Simulation summary

When InGe3N3 (space group Pm) is calculated with r²SCAN, the computed electronic band gap is 0.00 eV.
When Na11BiSn4O16 (space group P2) is calculated with HSE06, the computed electronic band gap is 2.01 eV.
When monoclinic Cu₂SeO₆ (space group No. 12) is calculated with r2SCAN+rVV10, the computed electronic band gap is 0.42 eV.
When monoclinic Ag₆Au₂Te₃S (space group No. 5) is calculated with r2SCAN+rVV10, the computed electronic band gap is 0.35 eV.
We ran HSE06 on trigonal ZnGaAlAs₂Se (space group No. 156) and found that its computed electronic band gap is 1.71 eV.
We ran r²SCAN on triclinic Ca₄C₃ (space group No. 2) and found that its computed electronic band gap is 0.00 eV.
We ran HSE06 on tetragonal HgMn₂Te₂ (space group No. 139) and found that its computed electronic band gap is 1.55 eV.
When AlRhS3 (space group R-3) is calculated with r2SCAN+rVV10, the computed electronic band gap is 0.48 eV.
We ran r²SCAN on monoclinic Ti₂FeCoSi (space group No. 12) and found that its computed electronic band gap is 0.00 eV.
When cubic Mo₃Fe (space group No. 223) is calculated with r²SCAN, the computed electronic band gap is 0.00 eV.
When orthorhombic TiAuP (space group No. 62) is calculated with r2SCAN+rVV10, the computed electronic band gap is 0.00 eV.
When orthorhombic Ca₂TiSe₄ (space group No. 55) is calculated with r²SCAN, the computed electronic band gap is 0.39 eV.